Calculated properties

Within HSE06 ΔSCF on r2SCAN geometries, a Ga atom (neighbours O at 1.81, 1.83, 1.86 and 1.88 Å; nearest metal In at 2.91 Å) in a-InGaZnO4 obtained at a quenching rate of 3 K ps⁻¹ (no defects, quench #2) (remark: not checked against measurements; a learned potential made the glass) is found to have a XPS chemical shift ΔE_b of the Ga 2p level relative to its mean in the defect-free film of -0.23 eV.